Calculated properties

HSE06 predicts that the point defect Nb_Hf in ordered Hf₀.₅Zr₀.₅V₂ in F4̄3m (1 of 4 replaced) has a DOS near EF (about ±0.4 eV) of 1.420 states/eV per atom.
r2SCAN+rVV10 gives a neutral Zr vacancy (site 1 of 2) in Zr4TiZn in Cmmm (36-atom cell) a DOS near EF (about ±0.4 eV) of 1.216 states/eV per atom.
LAK predicts that NbPdSi in Pnma has a DOS near EF (about ±0.4 eV) of 0.513 states/eV per atom.
LDA predicts that the point defect Bi_Nb (site 2 of 2) in alpha-Nb₂C in Pnma (1 of 16 replaced) has a DOS near EF (about ±0.4 eV) of 0.470 states/eV per atom.
rVV10 predicts that the point defect Mo_Ta⁰ (next to 6 Se) in TaMoSe₃Te in Pmm2 (24 atoms per supercell) (remark: doubtful: the cell's symmetry or starting geometry may have kept it from a lower structure) has a DOS near EF (about ±0.4 eV) of 0.589 states/eV per atom.
OFR2 gives the point defect P_Mg in güggenite (MgCu₂O₃) (P doping level: 25%) a DOS near EF (about ±0.4 eV) of 0.491 states/eV per atom.
PBEsol predicts that the point defect Cᵢ⁰ in Ti₃Co₅B₂ in P4/mbm (40 atoms per supercell) has a DOS near EF (about ±0.4 eV) of 0.620 states/eV per atom.
PBEsol gives PtCoO2 in R-3m a DOS near EF (about ±0.4 eV) of 0.251 states/eV per atom.